crystal; symmetry; system; functional; static permittivity, as AMSET was given it; polar phonon's effective energy [meV]
orthorhombic As6 Cd2 Zn1; No. 22; temperature: 900, bands: hse06, carriers: holes, doping: 19; phonons at Γ and the response to a field (r2SCAN+rVV10); 18.7; 13